First-principles data

compound & space group & case & method & remark & result & expt. \\
\hline
rhombohedral In$_{2}$O$_{3}$(0001) & - & 7.3 Å thick layer & revPBE+D3(BJ) & - & electron affinity 4.8 eV & In2O3 (Ia-3): electron affinity = 4.5 eV \\
wurtzite MgTe & P6$_{3}$mc & arsenic-on-tellurium substitution (As$_\text{Te}$), 1 in every 18 substituted & GGA-PBEsol & - & substitution energy 2.1 eV & - \\
Mg$_{2}$AsCl(11$\bar{2}$0) & R3m & 10.9 Å thick layer & SCAN & - & ionization potential 4.7 eV & - \\
GaInO3 & R-3 & - & GGA-PBEsol & - & density 6.896 g/cm³; mean distance to the nearest neighbour 1.988 Å; lattice constant a 5.242 Å; lattice constant c 14.12 Å; mean distance from Ga to its 6 nearest neighbours 2.015 Å & - \\
Cs$_{2}$TiCl$_{3}$Br$_{3}$(11$\bar{2}$0) & R3m & 14.8 Å thick layer & HSE & - & calculated band gap 2.9 eV & - \\
CaGa2 & - & (10-10) film, about 8 Å thick & PBEsol+D3(BJ) & - & work function 4.5 eV & - \\
ordered Mg$_{0.75}$Zn$_{0.25}$Te & P$\bar{4}$3m & - & PBE+D3 & - & hole mass (harmonic mean over directions) 0.359 m_e; energy of mixing from ZnTe and MgTe in the F-43m structure 11.08 meV/atom & - \\
MnBi2Te4 & R-3m & neutral Te-on-Mn antisite, 28-atom cell, from the pure elements & LDA & doubtful: it includes the strain energy of another functional's geometry & defect formation energy 0.8 eV & - \\
TiSnS$_{4}$(110) & Imma & 10.0 Å thick layer & HSE03 & - & calculated smallest direct gap 1.488 eV & - \\
AlB3P2As2 & R3m & neutral Al-on-As antisite (4-fold site), 32-atom cell, from the pure elements & LDA & - & defect formation energy 1.7 eV & - \\
ordered Sn$_{0.5}$Si$_{0.5}$O$_{2}$ & C2 & - & SevenNet-l3i5+D3(BJ) (machine-learned potential) & - & energy of formation -2.0 eV per atom & - \\
InCu3O2 & R-3m & (0001) surface, 9.8 Å film & GGA-PBEsol & - & work function 4.6 eV & - \\
β-NiAl(110) & - & 12.1 Å thick layer & RPBE & doubtful: it includes the strain energy of another functional's geometry & surface energy 1.4 J/m² & - \\
Ga$_{2}$AlP$_{3}$ & Imm2 & - & GGA-PBE & - & volume 21 Å³ per atom & - \\
rock-salt LiCl & Fm-3m & (001) surface, 12.7 Å film & LDA & - & surface energy 0.3 J/m² & - \\
KMgP & Cmme & neutral copper at an interstitial site (Cu$_\text{i}$), 24-atom supercell, -4.5% in-plane biaxial strain, (110)-oriented in the ordered crystal's frame, pure-element reservoirs & GGA-PBEsol & - & defect formation energy 2.7 eV & - \\
InAlAsSb & P3m1 & tellurium-on-antimony substitution (Te$_\text{Sb}$), 1 in every 9 substituted & GGA-PBEsol & doubtful & density of states within about 0.4 eV of the Fermi level 0.136 states/eV per atom & - \\
L10 NiFe & - & biaxially strained by -4.5% in the (001) plane & GGA-PBEsol & - & density of states within about 0.4 eV of the Fermi level 0.910 states/eV per atom; spin polarisation near the Fermi level -11.91 %; largest spin moment on one atom 2.326 μB & unstrained Fe0.5Ni0.5 (alloy, Fm-3m): ordered moment = 2.6 μB (for Fe, neutron diffraction and magnetometry) \\
Al$_{3}$PAs$_{2}$ & P3m1 & germanium-on-phosphorus substitution (Ge$_\text{P}$), 1 in every 4 substituted & GGA-PBEsol & doubtful & net spin moment of the cell 0.235 μB; largest spin moment on one atom 0.042 μB & - \\
θ-Al$_{2}$O$_{3}$(100) & C2/m & 5.8 Å thick layer & optB88-vdW & - & ionization potential 7.3 eV & - \\
WSSe & - & neutral tungsten vacancy (V$_\text{W}$) in a sheet, 36-site supercell & GGA-PBEsol & doubtful & electron affinity 4.8 eV & - \\
NiCuAl$_{3}$ & P3m1 & palladium-on-nickel substitution (Pd$_\text{Ni}$) (site 3 of 3), 1 in every 9 substituted & GGA-PBE & - & density of states within about 0.4 eV of the Fermi level 0.211 states/eV per atom & - \\
InGaZnO$_{4}$ & R3m & neutral zinc vacancy (V$_\text{Zn}$), 28-site supercell & GGA-PBEsol & - & mean outward shift of the defect site's first shell of neighbours 0.157 Å; largest shift of a host atom 0.184 Å & - \\
β-Ge3N4 & P63/m & neutral H interstitial, 28-atom cell, N-rich & GGA-PBEsol & doubtful: it includes the strain energy of another functional's geometry & defect formation energy 1.5 eV & - \\